Calculated properties

With r2SCAN+U, we obtain for ZnFe3(P2O7)2 (space group P21/c) a separation of the two highest valence bands in the VBM spin channel of 0.00 eV and an E_VBM − E_VBM(opposite spin) of 0.86 eV.

With DFT (r2SCAN), we obtain for LaPd2F8 (space group C2/m) a separation of the two highest valence bands in the VBM spin channel of 0.45 eV.

With r2SCAN+rVV10, we obtain for Rb2Nd2NpS6 (space group C2/m) a separation of the two highest valence bands in the VBM spin channel of 0.00 eV.

With r2SCAN+U, we obtain for Bi2ZnMnO6 (space group P4mm) a separation of the two highest valence bands in the VBM spin channel of 0.00 eV.

With r2SCAN+U, we obtain for CoCO3 (space group Cmcm) a separation of the two highest valence bands in the VBM spin channel of 0.13 eV.

With r2SCAN+U+rVV10, we obtain for Tl2VBr5Cl (space group I4mm) a separation of the two highest valence bands in the VBM spin channel of 0.00 eV.

With r2SCAN+U, we obtain for NiAl2O4 (space group Imma) a separation of the two highest valence bands in the VBM spin channel of 0.19 eV.

Calculations on Tl2Mn(SO4)2·6H2O (space group P21/c) with r2SCAN+U+rVV10 yield a separation of the two highest valence bands in the VBM spin channel of 0.00 eV and an E_VBM − E_VBM(opposite spin) of 1.22 eV.

Calculations on BaMgMnTe3 (space group Cmcm) with r2SCAN+rVV10 yield a separation of the two highest valence bands in the VBM spin channel of 0.00 eV.

With r2SCAN+rVV10, we obtain for UTa2OS6Cl6 (space group P-1) a separation of the two highest valence bands in the VBM spin channel of 0.01 eV and an E_VBM − E_VBM(opposite spin) of 0.80 eV.

With DFT (r2SCAN), we obtain for CaMn2AsN (space group Cmcm) a separation of the two highest valence bands in the VBM spin channel of 0.05 eV.

With r2SCAN+U, we obtain for Tl2U3TaO12 (space group P-1) a separation of the two highest valence bands in the VBM spin channel of 0.88 eV and an E_VBM − E_VBM(opposite spin) of 0.87 eV.